Computed values

Crystal, System, Method, Remark, Ground-state Bader charge of C [e], "Bader charge on core-ionised C, counting the hole's positive charge [e]", Bader electrons gained by the adsorbate upon core-hole creation (overestimates the charge transfer)
α-cristobalite SiO2(101) with 4.9 Q³ silanols/nm², "C atom (in C5H15N2Si; bonded to 3 H and Si) of the adsorbed product of the step O-H* + SiMe2(NMe2)2 → O-SiMe(NMe2)2* + CH4, coverage 0.61 × 10¹⁴ cm⁻²", r²SCAN on r²SCAN+rVV10 geometries, the product may have lower forms, -0.79, -1.40, 0.07